trigonal Co₆Pd [P3̄m1, no. 164] (biaxially strained by +0.75% in the (0001) plane) was studied in PET-OMat-S (machine-learned potential), where its V/N equals 11.7 Å^3/atom.
Within GGA-PBE, Ga2CS [P3m1] (+1% biaxial strain in the (0001) plane) is found to have a V/N of 17.2 Å^3/atom.